At the r2SCAN level, a neutral Br-site vacancy (site 2 of 3) in Li₃LuBr₆ (space group C2) (30-atom simulation cell, with respect to the elemental phases) shows a formation energy of 4.41 eV.

According to r2SCAN, a neutral Fe-site vacancy in HfFe₄Al (space group F4̄3m) (24-atom simulation cell, with respect to the elemental phases) (remark: doubtful) has a formation energy of 2.01 eV.